First-principles data

tetragonal VO2 [I4/m]; PBE; net magnetic moment μ: 0.33 μB/atom
orthorhombic RhCo6 [Cmcm]; PET-OMat-S (machine-learned potential); E_f: 0.25 eV/atom